Calculated properties

compound; system; theory; remark; result
gaseous Mo(CO)(PMe3)⁺; sextet, cation of: carbonyl(trimethylphosphine)molybdenum; PBE0-D3(BJ)//ωB97X-D3(BJ); the doublet is spin-contaminated, so the true gap may differ much; relative electronic energy of the doublet (sextet = 0) 0.64 eV
gaseous MoCpH⁻; sextet, anion of: (cyclopentadienyl)hydridomolybdenum; B2GP-PLYP-D3(BJ)//ωB97X-D3(BJ); -; "relative electronic energy of the doublet (sextet = 0) 0.07 eV; electronic spin-state splitting E_quartet − E_sextet 0.29 eV"